Calculated properties

Compound; Symmetry; Method; Result; measured
Ca2 Ga1 Mn1 O5; #46; a test of r²SCAN+U's magnetic order (no splitting calculated); average altermagnetic spin splitting (HSE06) 0.000 eV; -
LiAuF2; R-3m; r2SCAN; "crystal density 8.42 g/cm^3; decomposition energy (negative if stable) 22 meV atom⁻¹; E_coh 3.68 eV per atom"; -
B4 Pa1; #127; PBE; E_form -0.63 eV per atom; -
Ag2 Ge2 O7 Zr1; #2; r2SCAN; "crystal density 5.67 g/cm^3; E_coh 5.11 eV per atom"; -
cubic sodium molybdate; -; HSE06; "theoretical minimum vertical gap between the valence and conduction bands 6.16 eV; crystal density 3.61 g/cm^3; decomposition energy (negative if stable) -107 meV atom⁻¹"; optical gap 4.57 eV (absorption edge from [F(R)hv]^2 plot, UV-Vis diffuse reflectance), density 3.6 g/cm³ (cubic, H1_1 type)
In3 Li3 Ni2 O8; #22; r²SCAN+U; "maximum magnetic moment on an individual atom 1.68 μB; magnetisation μ0M 0.00 T; magnetic energy difference ΔE = E_other − EFM (lowest-energy other order) -36 meV per magnetic atom"; -
Li1 Lu2 Na1 Te4; #166; r²SCAN+rVV10; magnetization M 0.00 μB per atom; -
Cl2 Ni3 O10 Se4; #12; r2SCAN; E_form -0.93 eV per atom; -
As4 Fe2 Mo1 Na4; #111; r²SCAN+rVV10; magnetic energy difference ΔE = E_other − EFM (lowest-energy other order) -85 meV per magnetic atom; -
Cr1 O6 Sb1 Ti1; #102; r2SCAN; E_form -2.41 eV per atom; -
F6 Mn2 Ni1; #15; r²SCAN+U; E_form -2.71 eV per atom; -
Au1 Cs1 O2; #71; DD-r²SCANH with spin-orbit coupling; theoretical band gap 4.72 eV; -
Au1 Cs1 Na4; #140; r2SCAN; atomic volume 43.7 Å^3/atom; -
MgV2O6; I4/mmm; r²SCAN+U; magnetization M 0.00 μB per atom; -
B2 Lu1 Os1; #62; r2SCAN; "crystal density 13.50 g/cm^3; decomposition energy (negative if stable) -4 meV atom⁻¹; E_coh 6.89 eV per atom; electronic DOS g(EF) 0.34 per eV per atom"; -
Br3 Cr1 Rb1; #221; PBE; "maximum magnetic moment on an individual atom 3.60 μB; magnetisation μ0M 0.31 T; magnitude of the spin polarisation of the Fermi-level density of states 100 %; magnetic energy difference ΔE = E_other − EFM (lowest-energy other order) 87 meV per magnetic atom"; -
K6 Po2 Te1; #189; r²SCAN+rVV10; atomic volume 41.6 Å^3/atom; -
Au1 F6 Rb1; #148; r²SCAN+rVV10; "crystal density 5.47 g/cm^3; decomposition energy (negative if stable) -184 meV atom⁻¹; E_coh 2.98 eV per atom"; -
Pd5CdSb; P4/mmm; r2SCAN; "modulus of rigidity 45 GPa; E 122 GPa"; -
Cu1 Pd1 Sn1; #194; r2SCAN; atomic volume 15.9 Å^3/atom; -
Cu1 Fe5 Mn2; #123; r2SCAN; atomic volume 12.4 Å^3/atom; -
Br4 Cs2 I2 Pd1; #139; r²SCAN+rVV10; E_form -1.12 eV per atom; -
Co2 Pd1 Pt2; #123; r2SCAN; "crystal density 14.85 g/cm^3; E_coh 5.09 eV per atom"; -
RbKNb2O6; Cm; r²SCANh; theoretical band gap 3.66 eV; -